Simulation summary

extra H atom at an interstitial site near the amorphous ZrO2/amorphous Al2O3 interface, d = 4.7 Å from interface 2 into a-Al2O3, bonding: 1 O (q = +1), 2 Al (q = -1) | HSE06 hybrid DFT (remark: one site in one model; a metastable level; this method missed its lab check; includes rebonding) | energy of the vertical 0 → -1 charge transition level measured from the valence band edge of amorphous ZrO2 5.22 eV | E(q = -1, geometry of q = 0) − E(q = -1, relaxed geometry) 2.99 eV | energy of the vertical -1 → 0 charge transition level measured from the valence band edge of amorphous ZrO2 0.26 eV | E(q = 0, geometry of q = -1) − E(q = 0, relaxed geometry) 1.96 eV | mass-weighted atomic displacement on charge capture or emission, ΔQ (0/-1) 6.6 amu^½ Å